- CeTe6Y in Amm2: r²SCAN+rVV10 degree of transport spin polarisation -23 %
- HfK2PuTe4 in P2/m: r²SCAN+rVV10 degree of transport spin polarisation 96 %